amorphous SiO2, one H2 molecule by PBE0-D3(BJ) on r2SCAN+rVV10 geometries (remark: not checked against measurements; a learned potential made the glass) => median over 5 cells of the minimum solution energy (relative to the free gas, negative if bound) -0.15 eV